Li2SO4·H2O (#4)
functional: r2SCAN shifted to the HSE06 gap
photon energy hν at the 1 per micron onset of direct absorption: 8.71 eV
calculated offset of the absorption onset above the band gap: 1.01 eV
photon energy hν at the 10 per micron onset of direct absorption: 9.60 eV
optical absorption coefficient for vertical transitions at a wavelength of 589 nm: 0.00 per μm
theoretical maximum power conversion efficiency of a 0.5 μm thick solar cell from direct absorption: 0.0 %